{"formula": "C6H3Br3O2", "sg": "No. 19", "xc": "r²SCAN+rVV10", "hole effective mass along the c axis [m_0]": 3.1, "hole mass along the a-axis [m_0]": 4.6}
{"formula": "Na4CuMo3O12", "sg": "P-1", "xc": "DFT-HSE06", "calculated minimum direct band gap [eV]": 3.98}
{"formula": "K3LuP2", "sg": "No. 72", "xc": "r²SCAN+rVV10", "3p-projected electron count per K site in the occupied bands": 6.0, "K 3p-band center vs. VBM (occupied states) [eV]": -14.57, "5d-projected electron count per Lu site in the occupied bands": 2.0, "4f-projected electron count per Lu site in the occupied bands": 14, "Lu 4f-band center vs. VBM (occupied states) [eV]": -3.96, "3p-projected electron count per P site in the occupied bands": 4.4}
{"formula": "Ag2PdF4", "sg": "I4/mmm", "xc": "DFT-r2SCAN", "in-plane electron effective mass m*ab [m_0]": 0.76, "electron effective mass along the c axis [m_0]": 1.1}
{"formula": "C24H24MnN6O4", "sg": "P-1", "xc": "r²SCAN+rVV10", "Pugh's ratio B/G": 2.67, "speed of sound (longitudinal) [km s⁻¹]": 4.30, "transverse speed of sound [km s⁻¹]": 2.15, "average speed of sound [km s⁻¹]": 2.41, "Debye temperature θD [K]": 347, "κph,min [W/(m·K)]": 1.1}
{"formula": "ZrCo5P2", "sg": "No. 71", "xc": "DFT-r2SCAN", "density of electronic states at εF [per eV per atom]": 0.51}
{"formula": "Rh2PtB2", "sg": "No. 9", "xc": "DFT-r2SCAN", "product of resistivity and electron mean free path along the least favourable axis [×10⁻¹⁶ Ω m²]": 22.8}
{"formula": "Hf3ZrBi2As2", "sg": "No. 156", "xc": "DFT-r2SCAN", "formation enthalpy [eV atom⁻¹]": -0.79}
{"formula": "Y2Rh4Ga3Al", "sg": "P-4m2", "xc": "DFT-r2SCAN", "reflectance (λ = 450 nm) [%]": 57, "reflectance (λ = 550 nm) [%]": 53, "reflectance (λ = 633 nm) [%]": 55, "reflectance (λ = 650 nm) [%]": 57}
{"formula": "Ni9Zn2Ge", "sg": "P4/mmm", "xc": "DFT-r2SCAN", "product of resistivity and electron mean free path along the least favourable axis [×10⁻¹⁶ Ω m²]": 16.2, "transport spin polarization Pt [%]": 19}
{"formula": "Ba3DyInS6", "sg": "No. 167", "xc": "DFT-HSE06", "remark": "4f levels left out", "calculated bandgap energy [eV]": 3.47}
{"formula": "Y6SnGe2Te3", "sg": "No. 12", "xc": "r²SCAN+rVV10", "5p-projected electron count per Te site in the occupied bands": 4.6, "EF-referenced center of mass of the occupied Te 5p partial DOS [eV]": -3.52}
{"formula": "YSnSe", "sg": "No. 129", "xc": "r²SCAN+rVV10", "elastic shear modulus [GPa]": 40.8, "E [GPa]": 103, "lateral contraction ratio ν": 0.27, "volumetric mass density [g/cm3]": 6.33, "bulk modulus of elasticity [GPa]": 72.9, "universal elastic anisotropy (AU)": 0.90}
{"formula": "YAu4Ga", "sg": "No. 10", "xc": "DFT-r2SCAN", "avg. Bader vol. (Y) [Å³]": 14.2, "avg. Bader vol. (Au) [Å³]": 22.4, "avg. Bader vol. (Ga) [Å³]": 13.4}
{"formula": "C4H7NO2S", "sg": "No. 19", "xc": "r²SCAN+rVV10", "2p-projected electron count per C site in the occupied bands": 2.6, "C 2p-band center vs. VBM (occupied states) [eV]": -5.63, "1s-projected electron count per H site in the occupied bands": 0.6, "H 1s-band center vs. VBM (occupied states) [eV]": -6.34, "2p-projected electron count per O site in the occupied bands": 4.7, "O 2p-band center vs. VBM (occupied states) [eV]": -2.94}
{"formula": "V4CrRu5", "sg": "No. 123", "xc": "DFT-r2SCAN", "mean atomic volume [Å³/atom]": 13.6}